r²SCAN+rVV10 predicts that an S vacancy with added 2 F near the interface of amorphous SiO2 on monolayer MoS2 (1.5 Å into the monolayer MoS2 from interface 1) (remark: one site in one model; includes a wider rearrangement of the stack; a broken-symmetry spin state; the defect moves or rebonds away from this site; not checked against measurements) has a binding energy (positive if bound) relative to 2 separate atoms of interstitial F 0.3 Å into the amorphous SiO2 (Fermi level at the CBM of monolayer MoS2) of 0.22 eV.
LAK gives FeB-type TiB (crystal structure from r²SCAN, cell edges b, c, a in order of increasing length) an areal ballistic conductance for transport normal to the (001) plane of 0.557 ×10¹⁵ S/m², an areal ballistic conductance for transport normal to the (100) plane of 0.505 ×10¹⁵ S/m², an areal ballistic conductance for transport normal to the (010) plane of 1.02 ×10¹⁵ S/m², an areal ballistic conductance for transport normal to the (110) plane of 0.936 ×10¹⁵ S/m², an areal ballistic conductance for transport normal to the (101) plane of 0.531 ×10¹⁵ S/m² and an areal ballistic conductance for transport normal to the (011) plane of 0.891 ×10¹⁵ S/m².
PBE0-D3(BJ)/SMD//B3LYP-D4 gives H$_3$O⁺-assisted cleavage of the Ta–N bond in TaO(OH)$_2$-NHTaO(OH)$_2$ (a model cluster for the oxidized tantalum nitride surface) by HF in water (reactants plus 3 explicit H2O, preformed etchant complex conc. 1 M, incoming group attaches to the metal first) (remark: this method missed its lab check; the metal has fewer neighbors than in many solids, so may react far more easily than its film; the metal may hold too few waters; ωB97M-V's barriers on metals are below measured ones; forms with a further bridge, which can be much lower, were left out) a Δ‡G at 25 °C (greatest increase from the reactants or any preceding local minimum) of 49.9 kJ/mol and a log10 of the Eyring rate constant per bond (s⁻¹) at 25 °C and 1 M preassociated etchant of 4.0.
transition-state theory on ωB97M-V//r²SCAN+rVV10 gives the reaction N-H* + HfCl4 → N-HfCl3* + HCl at a full inhibitor layer of dichlorodimethylsilane (bound by SiMe2Cl2 + H* → SiC2H6Cl* + HCl; 2.6 per nm²), less one molecule per cell, on amorphous Si$_3$N$_4$ with surface densities of 4.3 NH$_2$ and 4.3 NH per nm² (1.16 nm² supercell, gas pressure 10 Pa) (remark: not checked against measurements; from a constrained structure, not a true saddle; its edge-sharing tetrahedra may be unusually reactive; one patch of a glass that a learned potential made; the products lie above the transition state; the slab has a lower form; with estimated vibrations) a k$_B$ T² d ln k/dT for the reaction from the adsorbed state at 250 °C of 1.21 eV, a base-10 logarithm of the unimolecular rate constant from the adsorbed state in s⁻¹ at 250 °C of 1.4 and a log10 of the reaction probability at 250 °C of -0.1.